Calculated properties

PbBi2O4 (C2/m, No. 12)
functional: hybrid DFT (HSE06)
density ρ: 8.610 g/cm³
mean NN distance: 2.251 Å
lattice parameter along the a axis: 13.07 Å
unit cell dimension b: 3.435 Å
c-axis lattice parameter: 6.772 Å
angle β between the conventional lattice vectors a and c: 119.1 deg

Ni2AuAgPb4 (P2/m)
functional: DFT (r2SCAN)
density ρ: 11.94 g/cm³
mean NN distance: 2.723 Å
lattice parameter along the a axis: 5.417 Å
unit cell dimension b: 4.320 Å
c-axis lattice parameter: 7.438 Å
angle β between the conventional lattice vectors a and c: 90.19 deg

HgCdTe2 (P-4m2, No. 115)
functional: DFT (PBEsol)
density ρ: 6.850 g/cm³
mean NN distance: 2.816 Å
lattice parameter along the a axis: 4.606 Å
c-axis lattice parameter: 12.99 Å
mean Hg-site bond distance (CN = 4): 2.821 Å

LuNbS4 (C2/c, No. 15)
functional: DFT (r2SCAN)
density ρ: 5.217 g/cm³
mean NN distance: 2.434 Å
lattice parameter along the a axis: 7.765 Å
unit cell dimension b: 13.34 Å
c-axis lattice parameter: 6.102 Å
angle β between the conventional lattice vectors a and c: 127.1 deg

PtPd2Zn6 (C2/m, No. 12)
functional: DFT (PBEsol)
density ρ: 10.69 g/cm³
mean NN distance: 2.566 Å
lattice parameter along the a axis: 8.872 Å
unit cell dimension b: 3.838 Å
c-axis lattice parameter: 7.971 Å
angle β between the conventional lattice vectors a and c: 113.7 deg

MnCr5 (Cmmm, No. 65)
functional: DFT (r2SCAN)
density ρ: 7.860 g/cm³
mean NN distance: 2.428 Å
lattice parameter along the a axis: 3.969 Å
unit cell dimension b: 11.93 Å
c-axis lattice parameter: 2.809 Å
mean Mn-site bond distance (CN = 8): 2.435 Å

CuAg3Al3 (R3m, No. 160)
functional: DFT (r2SCAN)
density ρ: 7.045 g/cm³
mean NN distance: 2.697 Å
lattice parameter along the a axis: 2.874 Å
c-axis lattice parameter: 46.26 Å
mean Cu-site bond distance (CN = 12): 2.755 Å

K2SrPbSn2O7 (P3, No. 143)
functional: DFT (r2SCAN)
density ρ: 4.488 g/cm³
mean NN distance: 2.117 Å
lattice parameter along the a axis: 6.073 Å
c-axis lattice parameter: 8.369 Å
mean Sn-site bond distance (CN = 4): 1.960 Å